Computed values

crystal; symmetry; method; result
hexagonal Hf2SnP; P6_3/mmc; r2SCAN; "volumetric mass density 10.27 g/cc; energy relative to competing phases 55 meV/atom; E_coh 5.73 eV/atom; density of states at the Fermi energy 0.68 per eV per atom"
rhombohedral GaSiS; R-3m; r²SCAN with spin-orbit coupling; r2SCAN+SOC band gap 1.41 eV